Computed values

compound	space group	system	functional	remark	result
β-trisilicon tetranitride	-	Ti atom occupying a Si lattice site adjacent to a N vacancy defect (Ti_Si–Vac_N), N site in a shell of 3 Si, mean radius 1.73 Å, charge states +3 and +2 with net moments of 0 μB and 1 μB respectively, the +2 state being metastable	HSE06 hybrid DFT	it has rearranged away from the named sites; one charge is never the lowest (negative U)	(2+/3+) thermodynamic transition level above the valence band edge 1.32 eV; (2+/3+) thermodynamic transition level below the conduction band edge 4.45 eV
beta-gallium sesquioxide	#12	Br atom occupying an O lattice site (Br_O), charge +2, spin 1/2, on the O site with 3 Ga at a mean 1.91 Å, about C1 symmetry, nucleus: Ga with 4 O at 1.80 to 1.93 Å, 1.93 Å from the atom with the most spin	HSE06 hybrid DFT	this charge is never the stable one	⁶⁹Ga nuclear quadrupole coupling eQV_zz/h 31.2 MHz; η_EFG 0.63; net unpaired spin inside the atomic Voronoi polyhedron -0.007 electrons; spin-up minus spin-down s occupation in the atom's PAW sphere -0.003 electrons; integrated p spin density inside the atomic PAW sphere -0.007 electrons
indium monophosphide (InP)	-	Mg atom occupying an In lattice site adjacent to antisite P on the In sublattice (Mg_In–P_In), lowest-energy configuration for each charge state	r2SCAN meta-GGA	-	(0/+) thermodynamic transition level above the valence band edge 0.91 eV; pressure coefficient of the (+1/0) transition level relative to the valence band maximum 24 meV/GPa; d(EC − ET)/dp, +1/0 level 62 meV/GPa
surface reaction CHCCHC_ads → CCHCC_ads + H_ads on RuAl(110), Al/Ru termination	-	-	r2SCAN+rVV10//rev-vdW-DF2	not checked against measurements; the slab's lower magnetic state isn't used	ΔE_rxn (species adsorbed separately) -0.09 eV